Crystal	Symmetry	Method	Result
C₁₄H₃₂Br₆P₂Se	P1̄, no. 2	r²SCAN+rVV10 shifted to the HSE06 gap	n(0) 1.86; optical dielectric constant 3.46; real part of the complex refractive index at 589 nm 1.93; static electronic birefringence 0.176; birefringence at 589 nm 0.239; Abbe number Vd 15
KTlS	P21/m	r²SCAN+rVV10 shifted to the HSE06 gap	n(0) 2.39; optical dielectric constant 5.70; real part of the complex refractive index at 589 nm 2.65; static electronic birefringence 0.048; birefringence at 589 nm 0.195; E_onset (direct absorption, α = 1/μm) 2.46 eV
Ba2ThTcO6	Fm-3m	r²SCAN shifted to the HSE06 gap	n(0) 2.13; optical dielectric constant 4.53; real part of the complex refractive index at 589 nm 2.20; Abbe number Vd 21; E_onset (direct absorption, α = 1/μm) 3.56 eV; calculated onset energy in excess of the band gap Eg 0.90 eV
MgICl	P2₁/m, no. 11	r²SCAN+rVV10 shifted to the HSE06 gap	n(0) 1.88; optical dielectric constant 3.54; real part of the complex refractive index at 589 nm 1.92; static electronic birefringence 0.031; birefringence at 589 nm 0.037; Abbe number Vd 30